Task: estimate the LAK ΔSCF on r2SCAN geometries result for an O atom (of a hydroxyl; neighbours Zn at 1.92 Å (which has 3 O), Zn at 2.15 Å (5 O), In at 2.18 Å (7 O); H at 0.989 Å; 0.99 Å from the defect) at interstitial H (charge -1; as a hydroxyl; nearest metals Zn at 2.5 Å, Zn at 2.6 Å, In at 2.6 Å, In at 2.8 Å and Ga at 2.9 Å) in InGaZnO4 in the amorphous phase (remark: a learned potential made the glass; metals trap two of the electrons, and in HSE06 such forms are almost never as stable as charge +1; includes a lasting rearrangement of the glass; without the cell's charged background, about 0.2 eV higher per unit of positive charge).
Answer: O 1s XPS binding energy shift vs. the mean over O atoms in the defect-free film 0.74 eV

Q: What does r2SCAN ΔSCF give for O_i in A-lanthanum(III) oxide (charge 0, on the O site with 6 La at 2.73 Å, atom: O with 1 O at 1.46 Å and 4 La at 2.45 to 3.14 Å, part of the defect) (remark: such values missed their lab check)?
A: The O 1s BE shift referenced to the mean over O sites in the pristine host is 2.77 eV, the initial-state component of the O 1s XPS chemical shift, referenced to the mean of all oxygen sites in the defect-free crystal is 2.35 eV and the core-hole screening component of the O 1s XPS chemical shift with respect to the mean over oxygen sites in the defect-free crystal is 0.42 eV.

Q: What does HSE06 ΔSCF give for an O atom (bonded to 1 Si at 1.63 Å and 1 Hf at 1.97 Å with an angle of 137°; bonded to the added Hf; 2.4 Å into the amorphous SiO2 from the interface) at interstitial Hf (charge +2; 1.0 Å into the amorphous SiO2 from the interface) in a stack of monoclinic HfO2(001) on amorphous SiO2 (remark: atoms' shifts narrowly missed their lab check; one small model of the interface; includes a wider rearrangement of the stack; atoms move off their sites; includes this model's interface dipole)?
A: The O 1s BE shift vs. the mean BE inside defect-free m-HfO2 is 1.04 eV.

Task: estimate the r2SCAN ΔSCF result for the H_i–Ge_Si center in α-quartz silicon dioxide (space group P3221) (charge +1, atom: O with 1 H at 1.00 Å, 1 Si at 1.73 Å and 1 Ge at 1.89 Å, 1.0 Å from the defect) (remark: such values missed their lab check).
Answer: O 1s core-electron binding energy shift (ΔCEBE) relative to the pristine lattice 3.43 eV, initial-state term of ΔEB(O 1s) (defective minus perfect crystal) 3.63 eV and core-hole screening component of the oxygen 1s XPS chemical shift vs. the defect-free crystal -0.20 eV

Task: estimate the r2SCAN ΔSCF on r2SCAN+rVV10 geometries result for an O atom (bonded to H and C, and to Hf of the surface; donating an H bond to O) of intact adsorbed EtOH on HfO2(-111) (monoclinic, hydroxylated, 2.3 terminal OH nm⁻² + 2.3 bridging OH nm⁻²) (coverage 0.76 × 10¹⁴ cm⁻²) (remark: not checked against measurements).
Answer: core-level O 1s binding-energy shift (relative to O bonded to H and C in gaseous EtOH) -0.94 eV, initial-state part of the O 1s shift (relative to O bonded to H and C in gaseous EtOH) 1.05 eV and final-state (screening) part of the O 1s shift (relative to O bonded to H and C in gaseous EtOH) -1.99 eV

Task: estimate the PBEsol ΔSCF on r2SCAN+rVV10 geometries result for an O atom (in C2H5O3Zn; bonded to O and C) of the adsorbed product of the step O-ZnEt* + O3 → O-Zn(CH2CH2-OOOH)* (earlier: ZnEt2 binds at O-H and loses Et as C2H6) on (0001)-oriented wurtzite-phase ZnO, surface-hydroxylated to 5.6 bridging OH groups/nm² (coverage 0.92 × 10¹⁴ cm⁻²) (remark: not checked against measurements; the slab has an unscreened polarization field; the product may have lower forms; less sure, as electrons probably drifted into a level that the hole pulls down).
Answer: ΔEB(O 1s) relative to O-bound O in O3 gas -4.65 eV

Task: estimate the HSE06 ΔSCF on r2SCAN geometries result for the O atom (of those within 4 Å) whose 1s level changes most at an O vacancy holding one H (charge +1) in amorphous In-Ga-O with In:Ga = 2:1 (remark: not checked against measurements; a learned potential made the glass; without the cell's charged background, about 0.2 eV higher per unit of positive charge; some sites include a lasting rearrangement of the glass).
Answer: O 1s BE shift vs. the defect-free film's O mean (average of 5 sites) 0.09 eV, O 1s binding energy minus its mean over O atoms in the defect-free film, lowest of 5 sites -0.63 eV and XPS binding-energy shift of O 1s from the oxygen average in the defect-free film (highest value among 5 sites) 0.50 eV

Task: estimate the LAK ΔSCF on r2SCAN geometries result for an O atom (of a hydroxyl; neighbours Ga at 1.87 Å (which has 5 O), In at 2.19 Å (5 O); H at 0.978 Å; 0.98 Å from the defect) at interstitial H (charge +1; as a hydroxyl; nearest metals Ga at 2.4 Å, Ga at 2.5 Å, In at 2.7 Å, Ga at 2.8 Å and Ga at 3.0 Å) in amorphous In-Ga-O with In:Ga = 1:5 (remark: a learned potential made the glass; without the cell's charged background, about 0.2 eV higher per unit of positive charge).
Answer: O 1s XPS binding energy shift vs. the mean over O atoms in the defect-free film 1.46 eV

Task: estimate the HSE06 ΔSCF result for an O atom (bonded to 2 Si at 1.63 to 1.65 Å with an angle of 129°; 1.6 Å from the defect's centre; 0.4 Å into the amorphous SiO2 from the interface) at a regular Si-Si bond with added 2 H (charge 0; 0.6 Å into the Si from the interface) in a stack of SiO2/Si(001) (model 3) (remark: atoms' shifts narrowly missed their lab check; one small model of the interface; atoms move off their sites; a lower structure may be missing).
Answer: O 1s core-level shift with respect to the mean binding energy in the interior of a-SiO2 without the defect -0.83 eV

Q: What does HSE06 ΔSCF on r2SCAN geometries give for an O atom (neighbours In at 2.11 Å (which has 5 O), In at 2.16 Å (6 O), In at 2.23 Å (6 O), Zn at 2.26 Å (4 O), Zn at 2.34 Å (5 O); 2.33 Å from the defect) at interstitial H (charge -1; as H on metal; nearest metals Zn at 1.7 Å, Zn at 1.7 Å, In at 2.6 Å, Zn at 2.8 Å and Zn at 3.0 Å) in amorphous In-Zn-O with In:Zn = 1:3 (remark: not checked against measurements; a learned potential made the glass; usually not the lowest form at this charge; includes a lasting rearrangement of the glass; without the cell's charged background, about 0.2 eV higher per unit of positive charge)?
A: The O 1s XPS binding energy shift vs. the mean over O atoms in the defect-free film is -0.47 eV.